{"formula": "H₂CdGeO₄", "sg": "Pm", "case": "+1% biaxial strain in the (001) plane", "xc": "GGA-PBEsol", "remark": "doubtful", "minimum first-shell distance around Cd [Å]": 2.215}
{"formula": "CdSnO3", "sg": "Cm", "xc": "GGA-PBE", "minimum first-shell distance around Cd [Å]": 2.228, "maximum first-shell bond length around cadmium [Å]": 2.343}